Task: estimate the GGA-PBEsol result for a PdNiSi2(010) slab [Pmn2_1, no. 31] (slab thickness = 10.7 Å).
Answer: density of states within about 0.2 eV of the Fermi energy 0.338 states/eV per atom

Q: What does r²SCAN give for the (10-10) surface of Fe2P-type Pt2Ge [P-62m] (5.9 Å film)?
A: The density of states within about 0.2 eV of the Fermi energy is 0.452 states/eV per atom.